Calculated properties

Formula	Symmetry	System	Functional	Volume [Å³/atom]
barium lead tin oxide (BaPbSn₂O₆)	P4/mmm	+1.6% isotropic strain within the (001) plane	GGA-PBE	14.7